Simulation summary

Formula & Case & Method & Remark & Result \\
\hline
reaction hfac* + O* → CF3C(O)CC(CF3)O* + OH* on Cu(111) & hfac: hexafluoroacetylacetonate & r2SCAN+rVV10//rev-vdW-DF2 & not checked against measurements & reaction energy with each species adsorbed separately -0.28 eV \\
(0001) surface of β-Si₃N₄ bearing 6.0 NH₂ and 6.0 NH per square nanometer & band of the rock of CH3 bonded to Si (mixed with the antisymmetric Si-C stretch of CH3 bonded to Si; the 2nd highest in wavenumber of 3 such; 2 modes per cell) at the reacting site after the step N-H* + SiMe2(NMe2)2 → N-SiMe2(NMe2)* + HNMe2, 1.5 nm² surface cell & r2SCAN+rVV10 & such values missed their lab check in r2SCAN+rVV10; the product may have lower forms & minimum harmonic wavenumber among the band's modes 750 1/cm; harmonic wavenumber of the highest mode in the band 782 1/cm \\
SrHfO₃ perovskite (1 Mg_Hf + 1 O vacancy per 8 f.u.) & stress-free P1 cell, most stable ordering found, pseudocubic frame with a ≤ b ≤ c & r2SCAN+rVV10 & not checked against measurements & lattice constant a 4.060 Å; lattice parameter b 4.064 Å; c 4.071 Å; volume per formula unit 67.19 Å^3; mean angle subtended at a shared anion by adjacent octahedral cations 158.6 °; max(abs(α − 90°), abs(β − 90°), abs(γ − 90°)) 0.1 ° \\
gaseous Ru(CO)3 & name: tricarbonylruthenium & PBE0-D3(BJ)//ωB97X-D3(BJ) & not checked against measurements & VIE 8.10 eV; ionization energy (adiabatic) 7.47 eV; vertical electron affinity EA_v 1.52 eV; adiabatic electron affinity 1.81 eV; negative-ion vertical detachment energy 2.16 eV \\